Computed values

[transition-state theory on ωB97M-V//r2SCAN+rVV10] amorphous Al2O3 surface with an OH density of 7.2 nm⁻², reaction O-H* + AlMe2(OiPr) → O-AlMe(OiPr)* + CH4 (AlMe2(OiPr) = isopropoxodimethylaluminium) at a full inhibitor layer of (dimethylamino)trimethylsilane (bound by SiMe3(NMe2) + H* → SiC3H9* + C2H7N; 2.7 per nm²), less one molecule per cell,, 1.11 nm² cell, gas at 10 Pa (remark: not checked against measurements; one patch of a glass that a learned potential made; the slab has a lower form; with estimated vibrations): log10 of the first-order rate constant for reaction of the adsorbed species, in s⁻¹, at 250 °C = 6.7
[r2SCAN] Pca2₁ HfO2 with Sc on 12.5% and Ta on 12.5% of the cation sites, stress-free, one quasi-random Hf24Sc4Ta4O64 cell, lowest unconstrained path found for polarization reversal in 32 formula units (remark: not checked against measurements): barrier height for polarization switching = 58.0 meV per formula unit
[r2SCAN+rVV10//rev-vdW-DF2] CpTiCl3* + AlH3* → CpTiCl2* + AlH3Cl* on the Al-terminated γ-TiAl(110) surface (remark: the same calculation in rev-vdW-DF2 missed its lab check; the energy of spin polarization is rev-vdW-DF2's; the path may rise further; only an estimate, as no saddle converged; the slab's lower magnetic state isn't used; further bonds break past the saddle): ΔE‡ from the separately adsorbed reactants = 0.36 eV
[r2SCAN+rVV10] bare Mo(110) surface, reaction Ta(NtBu)(NMe2)3 → C10H26N4Ta* + H* (by C-H scission; Ta(NtBu)(NMe2)3 = (tert-butylimido)tris(dimethylamido)tantalum), 1.12 nm² cell (remark: crowded by its periodic images): Bader partial charge on the reacting C atom in the transition-state structure = -0.26 e, Bader partial charge on the reacting H atom in the transition-state structure = -0.11 e
[RPBE//rev-vdW-DF2] NH2* → NH* + H* on N/Ti-terminated TiN(100): ETS − EIS, with the adsorbed reactant as initial state = 1.68 eV
[r2SCAN] InGaZnO4 (amorphous, low density, 5.24 g/cm³), In atom (neighbours O at 2.11, 2.12, 2.14, 2.19, 2.24 and 2.36 Å; nearest metal Ga at 3.00 Å; 5.23 Å from the defect) at an O vacancy (charge +1; the missing O was bonded to 1 In and 2 Zn; nearest metals Zn at 1.7 Å, In at 2.2 Å, Zn at 2.3 Å, Zn at 3.7 Å and In at 4.0 Å) (remark: not checked against measurements; a learned potential made the glass; this method's Ga and In couplings were 30 to 70% too small in two measured radicals; the isotropic part lacks core polarization; this form is never the stable one in HSE06): isotropic hyperfine constant A_iso of ¹¹⁵In = 104 MHz, smallest-magnitude principal value of the ¹¹⁵In hyperfine tensor = 98.0 MHz, ¹¹⁵In HFCC (intermediate-magnitude principal component) = 100 MHz, principal value of A(¹¹⁵In) with the largest magnitude = 113 MHz
[r2SCAN-D4//ωB97X-D3(BJ)] the gas-phase dissociative ionization e⁻ + SiMe(SiH3) → Si(SiH3)⁺ + CH3 + 2 e⁻ (remark: not checked against measurements): thermodynamic energy threshold E_thr at 0 K = 10.70 eV
[r2SCAN+rVV10] SiMe3(NHSiMe3) adsorbed on bare Co(0001), coverage 0.68 per nm², intact (remark: at best metastable, as a reacted form is lower in r2SCAN+rVV10): slab deformation energy = 0.02 eV, deformation energy of the adsorbate = 0.07 eV, adsorbate-slab interaction energy, excluding deformation energies = -0.89 eV, change in nonlocal dispersion energy on adsorption = -0.63 eV
[ωB97M-V//ωB97X-D3(BJ)] gas-phase dissociation SiF2(NMe2)⁺ → SiF2⁺ + NMe2 (remark: not checked against measurements): dissociation energy at 0 K = 5.64 eV
[TASK on r2SCAN geometries] crystalline germanium (Fd-3m) with 2.0×10²⁰ cm⁻³ of arsenic impurities occupying 0.463% of the lattice sites, periodic array of neutral dopants, at the undoped r2SCAN lattice, no spin-orbit coupling, conduction band edge taken at L (remark: not checked against measurements): band velocity renormalization v/v_undoped at the Fermi surface (corrected for Brillouin-zone folding) = 0.97, spectral weight of the unfolded band at the Fermi surface = 91 %, projection of the band onto As atoms at the Fermi surface = 2.3 %, site-projected band weight at the Fermi surface (replaced atom, before doping) = 0.5 %
[HSE06] interstitial H in amorphous In-Ga-Zn oxide (In:Ga:Zn = 1:3:6), mean over sites (remark: a learned potential made the glass; not checked against measurements; the RPA puts such levels lower in energy): E_CBM − ε(+1/-1) (hydride only for q = -1) = -0.59 eV
[HSE06] A-type La2O3, V_O–V_O complex, charge +1, spin 1/2, on the O site with 6 La at a mean 2.73 Å and the O site with 4 La at a mean 2.39 Å, about Cs symmetry, nucleus: La with 6 O at 2.35 to 2.71 Å, with the most spin (remark: hardly checked against measurements for such a metal; the orbital term is left out, and may be large; the isotropic part lacks core polarization): isotropic HFCC for lanthanum-139 = 218 MHz, anisotropic ¹³⁹La hyperfine coupling constant b (A∥ = a + 2b) = 23.9 MHz
[PBE0-D3(BJ)//ωB97X-D3(BJ)] gas-phase ion-pair formation e⁻ + GaCpMe → GaMe⁺ + Cp⁻ + e⁻ (remark: not checked against measurements): thermodynamic energy threshold E_thr at 0 K = 7.29 eV
[r2SCAN+rVV10] SF6 adsorbed on H-terminated Si(100)-(2×1) with one H per dimer atom, coverage 0.85 per nm², intact (remark: not checked against measurements; at best metastable, as a reacted form is lower in r2SCAN+rVV10): adsorption energy, defined as E(adsorbate/surface) − E(surface) − E(free adsorbate) = -0.23 eV
[rev-vdW-DF2] adsorbed layer of Cl atoms on Ni/Si-terminated NiSi(111), 1.16 nm² cell (remark: the surface itself rearranges): work function at an adsorbate density of 11.2 nm⁻² = 5.68 eV, Bader net charge per adsorbed species (mean) at 11.2/nm² = -0.66 e
[LDA on r2SCAN+rVV10 geometries] freestanding (001)-oriented rutile GeO2 (P42/mnm) film 10 cation layers thick, bare (remark: not checked against measurements): E_surf (mean of both faces) = 2.5 J m-2, relative energy E_rel (bulk P42/mnm rutile = 0) = 605.8 meV per cation, absolute electrostatic potential energy difference between the vacuum regions on either side of the slab = 0.01 eV
[rev-vdW-DF2] CoH(PF3)2* → Co(PF3)2* + H* on Co/Si-terminated CoSi(100): breaking Co-H bond distance at the TS = 2.92 angstrom, magnitude of the TS imaginary frequency with the slab atoms held fixed = 377 cm-1, q_Bader(ads) at the TS = -0.64 e, ZPE difference between transition state and initial state = -0.05 eV
[PBEsol] Cl substituting for Ni at the Σ7 (321)[-111] symmetric tilt grain boundary in CsCl-type NiAl, 1.09 solute atoms per nm² (remark: not checked against measurements): ΔE_seg, most stable site, referenced to the like site in bulk NiAl (negative for binding) = -1.19 eV
[transition-state theory on optB88-vdW//r2SCAN+rVV10] bare Ru(0001), reaction Ru(tmm)(CO)3 → Ru(tmm)(CO)2* + CO* (Ru(tmm)(CO)3 = tricarbonyl(trimethylenemethane)ruthenium) at a full inhibitor layer of acetylacetone (enol) (bound by Hacac → C5H7O2* + ½ H2; 2.5 per nm²), 1.57 nm² cell, gas at 10 Pa (remark: not checked against measurements; from a constrained structure, not a true saddle; the inhibitors move aside, over an unknown barrier; the top may be a constrained point on the way into the layer; with estimated vibrations): log10 of the net turnover frequency in s⁻¹ at 150 °C, neglecting competing reactions = -5.0, log10 of the net turnover frequency in s⁻¹ at 250 °C, neglecting competing reactions = -4.2, log10 of the net turnover frequency in s⁻¹ at 350 °C, neglecting competing reactions = -3.7
[ωB97M-V//ωB97X-D3(BJ)] gaseous AlEt2, name: diethylaluminium: root-mean-square orbital radius r_rms of the excess electron (relaxed anion) = 2.2 angstrom
[r2SCAN] CoSi2 (Fm-3m), free-standing 1.13 nm thick (110) film, 6 atomic layers, with 5 O atoms/nm² adsorbed in an ordered layer on the top face, 300 K, current along [1-10], by projection on atomic spheres: fraction of the ballistic conductance carried by layer 6 from the top (Co/Si) = 17.2 %
[HSE06 ΔSCF on r2SCAN+rVV10 geometries] hydroxylated monoclinic HfO2(-111), with 2.3 terminal OH and 2.3 bridging OH per nm², Si atom (bonded to 2 H and Si, and to O of the surface) of intact adsorbed Si2H6, coverage 0.76 per nm² (remark: its lab check passed, but had no case like this): Si 2p3/2 binding energy (referenced to the vacuum level of the adsorbate-free surface, calibrated to one measured line) = 105.82 eV
[RPBE on rescaled rev-vdW-DF2 geometries] Ru in place of one Si atom 4.5 Å below the Si-terminated hexagonal MoSi2(10-11) surface (remark: the same calculation in rev-vdW-DF2 missed its lab check on pure metals): E_f(Ru_Si) with respect to solid Ru and Si = 2.05 eV
[r2SCAN+rVV10] α-cristobalite SiO2(101) surface with 4.9 single silanol groups per nm², loss peak (mostly the O-H stretch of OH bonded to Si) in the infrared difference spectrum (after less before, reacting groups only, field normal to the surface, 20 cm-1 line width) of the step O-SiH3* + H2O → O-SiH2(OH)* + H2 (earlier: SiH3(NiPr2) binds at O-H and loses NiPr2 as HNiPr2), 1.6 nm² cell (remark: such values missed their lab check in r2SCAN+rVV10; the product may have lower forms): harmonic wavenumber = 3764 cm-1